## monoclinic Zr4ZnO2 (P2_1/m), neutral Zn interstitial (Zn_i), 28-atom simulation cell
LDA results
density of states within about 0.4 eV of the Fermi level: 0.534 states/eV per atom

## trigonal Ta3W3S6SbTe5 (P31m), short dopant–dopant distance
HSE06+D3(BJ) results
density of states within about 0.4 eV of the Fermi level: 0.378 states/eV per atom